According to DFT (r2SCAN), the phosphorus–carbon complex (P_{Si}–C_{Si}) in zincblende carborundum (3C polytype, charge +1, Cs symmetry, local vibrational mode: the 4th highest of 6, mostly of atoms other than the defect's C and P, in a phonon gap) (remark: its lab check passed, but had no case like this) has a harmonic wavenumber shift on replacing ¹²C with ¹³C at a neighboring site 1.84 Å from the defect P atom of -12.6 1/cm.
According to DFT (r2SCAN), Al on Ga's site next to a vacancy of Ga in wurtzite GaN (P63mc) (charge -3, C1 symmetry, local vibrational mode: the 3rd highest of 5 found about its light atoms, in a phonon gap) (remark: its lab check passed, but had no case like this) has a Δω_harm (¹⁴N → ¹⁵N at an N site 1.79 Å from the defect Al) of -5.0 1/cm.
At the DFT (r2SCAN) level, the zinc–silicon complex (Zn_{Ga}–Si_{Ga}) in beta-gallia (charge +1, at a 4-fold site of Ga, C1 symmetry, local vibrational mode: the 4th highest of 4, mostly of atoms other than the defect's Si) (remark: its lab check passed, but had no case like this; may lie within the host's longitudinal optical band) shows a ²⁸Si→³⁰Si isotope shift of the harmonic frequency for the defect's Si atom of -2.1 1/cm.
According to DFT (r2SCAN), C on Al's site in wurtzite AlN (P63mc) (charge 0, Cs symmetry, local vibrational mode: the highest of 3) has a harmonic isotopic shift Δν relative to ¹²C on ¹³C labeling of the defect's C atom of -24.6 1/cm.
At the DFT (r2SCAN) level, the vacancy–silicon complex (V_{P}–Si_{In}) in zincblende indium(III) phosphide (F-43m) (charge 0, Cs symmetry, local vibrational mode: the highest of 6) shows a ²⁸Si→³⁰Si isotope shift of the harmonic frequency for the defect's Si atom of -4.9 1/cm.
According to DFT (r2SCAN), the hydrogen–beryllium complex (H_{i}–Be_{B}) in cubic boron monoarsenide (F-43m) (charge 0, Cs symmetry, local vibrational mode: the highest of 5, mainly a stretch of Be-H) has a change in harmonic wavenumber upon deuteration at the defect's H site of -497.5 1/cm and a ν(H)/ν(D) (harmonic, H → D at the defect) of 1.363.
According to DFT (r2SCAN), the silicon–silicon complex (Si_{La}–Si_{La}) in hexagonal lanthanum(III) oxide (charge 0, C1 but nearly Cs symmetry, local vibrational mode: the 6th highest of 6, mainly a stretch of O-Si) (remark: its lab check passed, but had no case like this) has a vibrational isotope shift Δν in the harmonic approximation with both Si atoms of the complex changed from ²⁸Si to ³⁰Si of -8.1 1/cm and a change in harmonic vibrational frequency on ¹⁸O labelling of one ¹⁶O lying 1.72 Å from the Si of the defect of -21.3 1/cm.
According to DFT (r2SCAN), the oxygen–oxygen complex (O_{i}–O_{i}) in ferroelectric orthorhombic hafnium dioxide (charge 0, at a 3-fold site of O, C1 symmetry, local vibrational mode: the highest of 2, mainly a stretch of O-O) (remark: its lab check passed, but had no case like this) has a Δω_harm (¹⁶O → ¹⁸O at both defect O atoms) of -21.1 1/cm and a ν_harm(¹⁸O) − ν_harm(¹⁶O) for substitution of one oxygen atom 1.46 Å from the O of the defect of -29.8 1/cm.
At the DFT (r2SCAN) level, the silicon–fluorine complex (Si_{Y}–F_{O}) in C-type yttrium(III) oxide (charge -2, C1 symmetry, local vibrational mode: the highest of 2 found about its light atoms, mainly a stretch of O-Si) (remark: its lab check passed, but had no case like this; the structure may be metastable in r2SCAN) shows a ²⁸Si→³⁰Si isotope shift of the harmonic frequency for the defect's Si atom of -3.8 1/cm.
At the DFT (r2SCAN) level, S on O's site next to a vacancy of Zn in wurtzite ZnO (P63mc) (charge 0, Cs symmetry, local vibrational mode: the highest of 4 found about its light atoms, mainly a stretch of O-S) (remark: its lab check passed, but had no case like this; may lie within the host's longitudinal optical band) shows a vibrational isotope shift Δν in the harmonic approximation with the defect's S changed from ³²S to ³⁴S of -3.6 1/cm.
At the DFT (r2SCAN) level, the hydrogen–lanthanum complex (H_{i}–La_{Zr}) in zircon (ZrSiO4) (charge 0, C1 symmetry, local vibrational mode: the 2nd highest of 4, a bend or wag of H across its bond to O) shows a change in harmonic vibrational frequency on ¹⁸O labelling of one ¹⁶O lying 0.99 Å from the H of the defect of -3.3 1/cm.
At the DFT (r2SCAN) level, Al on Sc's site next to interstitial H in cubic Sc2O3 (Ia-3) (charge +1, C1 symmetry, local vibrational mode: the 3rd highest of 3, a bend or wag of H across its bond to O) shows a change in harmonic vibrational frequency on ¹⁸O labelling of one ¹⁶O lying 0.99 Å from the H of the defect of -1.4 1/cm.
According to DFT (r2SCAN), the carbon–carbon complex (C_{S}–C_{S}) in 2H-tungsten disulphide (2H polytype, at the measured lattice, charge 0, D3h symmetry, local vibrational mode: the 2nd highest of 5, shared by the defect's C and C) has a harmonic vibrational frequency shift on substituting ¹³C for both ¹²C atoms of the defect of -26.4 1/cm.
According to DFT (r2SCAN), the silicon–silicon complex (Si_{Ge}–Si_{Ge}) in alpha-germanium (at the measured lattice, charge 0, D3d symmetry, local vibrational mode: the 3rd highest of 3, shared by the defect's Si and Si, 2-fold degenerate) has a vibrational isotope shift Δν in the harmonic approximation with both Si atoms of the complex changed from ²⁸Si to ³⁰Si of -9.4 1/cm.
At the DFT (r2SCAN) level, F on O's site next to Sn on Si's site in alpha-quartz SiO2 (P3221) (charge 0, C1 symmetry, local vibrational mode: the only one, mainly a stretch of Si-F, in a phonon gap) (remark: its lab check passed, but had no case like this) shows a ²⁸Si→³⁰Si isotope shift of the harmonic frequency for one Si atom 1.58 Å from the defect's F of -13.4 1/cm.
At the DFT (r2SCAN) level, Al on Hf's site next to C on O's site in HfZrO4 (Pc) (polar orthorhombic phase, Hf and Zr in alternate (001) planes, charge +3, at a 3-fold site of O, C1 symmetry, local vibrational mode: the 3rd highest of 3) (remark: its lab check passed, but had no case like this; may lie within the host's longitudinal optical band) shows a harmonic isotopic shift Δν relative to ¹²C on ¹³C labeling of the defect's C atom of -6.0 1/cm.
At the DFT (r2SCAN) level, the hydrogen–chlorine complex (H_{i}–Cl_{Se}) in zincblende zinc(II) selenide (charge 0, C2v symmetry, local vibrational mode: the highest of 4, an asymmetric Zn-H-Zn stretch) (remark: rough, as the stretch pulls hard on its neighbours) shows a change in harmonic wavenumber upon deuteration at the defect's H site of -471.3 1/cm and a ν(H)/ν(D) (harmonic, H → D at the defect) of 1.410.
According to DFT (r2SCAN), the zinc–silicon complex (Zn_{Ga}–Si_{Ga}) in cubic gallium(III) phosphide (charge 0, Cs symmetry, local vibrational mode: the 3rd highest of 3) has a ²⁸Si→³⁰Si isotope shift of the harmonic frequency for the defect's Si atom of -8.1 1/cm.
At the DFT (r2SCAN) level, the vacancy–oxygen complex (V_{F}–O_{F}) in cubic calcium difluoride (CaF2) (Fm-3m) (charge -1, C2v symmetry, local vibrational mode: the highest of 3) shows a Δω_harm (¹⁶O → ¹⁸O at the defect O) of -18.6 1/cm.
At the DFT (r2SCAN) level, P on Te's site next to interstitial H in ZnTe (F-43m) (charge 0, C3v symmetry, local vibrational mode: the highest of 7 found about its light atoms, mainly a stretch of P-H) (remark: the defect has a further local mode, which wasn't calculated) shows a change in harmonic wavenumber upon deuteration at the defect's H site of -629.6 1/cm and a ν(H)/ν(D) (harmonic, H → D at the defect) of 1.393.
At the DFT (r2SCAN) level, the titanium–phosphorus complex (Ti_{Hf}–P_{Si}) in hafnon (hafnium orthosilicate) (charge -1, Cs symmetry, local vibrational mode: the only one, mainly a stretch of O-P) (remark: its lab check passed, but had no case like this; may lie within the host's longitudinal optical band) shows a change in harmonic vibrational frequency on ¹⁸O labelling of one ¹⁶O lying 1.51 Å from the P of the defect of -30.2 1/cm.
According to DFT (r2SCAN), boron on the silicon site in orthorhombic disilicon dinitride oxide (Si2N2O) (Cmc21) (charge +1, C1 symmetry, local vibrational mode: the 3rd highest of 3, in a phonon gap) (remark: its lab check passed, but had no case like this) has a harmonic vibrational frequency shift on substituting ¹⁰B for the defect's ¹¹B of 3.0 1/cm and a Δω_harm (¹⁴N → ¹⁵N at an N site 1.58 Å from the defect B) of -14.8 1/cm.
At the DFT (r2SCAN) level, C on As's site next to Te on As's site in zinc-blende AlAs (F-43m) (charge 0, Cs symmetry, local vibrational mode: the 3rd highest of 13 found about its light atoms, mainly a stretch of Al-C) (remark: further local modes may be missing) shows a harmonic isotopic shift Δν relative to ¹²C on ¹³C labeling of the defect's C atom of -19.5 1/cm.
According to DFT (r2SCAN), the vacancy–carbon complex (V_{Si}–C_{Si}) in zincblende Si0.5Ge0.5 (F-43m) (an ordered alloy, charge +1, Cs symmetry, local vibrational mode: the highest of 3) (remark: the cell may be too small; may depend on the cell's size and k-points) has a harmonic isotopic shift Δν relative to ¹²C on ¹³C labeling of the defect's C atom of -19.9 1/cm.
At the DFT (r2SCAN) level, the hydrogen–rhenium complex (H_{i}–Re_{W}) in 2H-tungsten(IV) selenide (2H polytype, at the measured lattice, charge +1, C2v symmetry, local vibrational mode: the 3rd highest of 3) shows a change in harmonic wavenumber upon deuteration at the defect's H site of -246.1 1/cm and a ν(H)/ν(D) (harmonic, H → D at the defect) of 1.409.